1. C2H6 adsorbed on CH3-terminated Si(111), with one CH3 on each top Si atom, coverage 0.87 per nm², intact: RPBE-D3//r2SCAN+rVV10 (remark: not checked against measurements) ΔE_ads (negative means binding) -0.17 eV
2. CH3CH(CH3)NC(CH3)NC(CH3)CH3 adsorbed on Co/Si-terminated CoSi(100): optB88-vdW//rev-vdW-DF2 (remark: the same calculation in rev-vdW-DF2 missed its lab check) binding energy to the surface (negative if bound) -2.76 eV, formation energy (gas-phase references: CH4, NH3, H2) 5.02 eV